| compound | case | method | remark | adsorption energy for molecular (undissociated) adsorption, negative if favourable [eV] |
|---|---|---|---|---|
| bare W(110) | HfCl4 adsorbed on a full inhibitor layer of benzenethiol (bound by PhSH → C6H5* + S* + ½ H2; 2.0 per nm²), 1.48 nm² cell | r2SCAN+rVV10 | not checked against measurements | -1.31 |
| amorphous Si3N4 with surface densities of 4.3 NH2 and 4.3 NH per nm² | Ge2H6 adsorbed, 1.16 nm² cell | ωB97M-V//r2SCAN+rVV10 | not checked against measurements; one patch of a glass that a learned potential made; the slab has a lower form | -0.57 |
| bare Ru(0001) | tetrakis(dimethylamido)hafnium adsorbed on a full inhibitor layer of hexamethyldisilazane (bound by SiMe3(NHSiMe3) → Si2C6H18N* + ½ H2; 1.9 per nm²), 1.57 nm² cell | optB88-vdW//r2SCAN+rVV10 | not checked against measurements | -0.83 |
| amorphous Al2O3 film surface with an areal OH density of 7.2/nm² | Mo(CO)6 adsorbed on a full inhibitor layer of ethanol (bound by EtOH + OH* → C2H5O* + H2O; 5.4 per nm²), less one molecule per cell,, 1.11 nm² cell | rev-vdW-DF2//r2SCAN+rVV10 | not checked against measurements; one patch of a glass that a learned potential made; the slab has a lower form | -0.66 |
| bare TiN(100) | MoOCl4 adsorbed on a full inhibitor layer of butylphosphonic acid (bound by BuPO3H2 → PC4H10O3* + ½ H2; 5.6 per nm²), 1.78 nm² cell | r2SCAN+rVV10 | not checked against measurements; the adsorbed precursor is ionized, so this holds only at about one per cell | -1.49 |
| bare copper(111) | tetrakis(tert-butoxo)hafnium adsorbed on a full inhibitor layer of pyridine (bound by pyridine → C5H4N* + ½ H2; 4.7 per nm²), 1.48 nm² cell | r2SCAN+rVV10 | not checked against measurements | -0.88 |
| a-SiO2 (F coverage: 4.1 nm⁻²) | aniline adsorbed, 1.45 nm² cell | r2SCAN+rVV10 | not checked against measurements; one patch of a glass that a learned potential made; the slab has a lower form | -0.70 |
| bare Mo(110) | MoO2Cl2 adsorbed, 1.12 nm² cell | optB88-vdW//r2SCAN+rVV10 | not checked against measurements; a structure isn't fully relaxed; the adsorbed molecule has a nearly broken bond | -4.52 |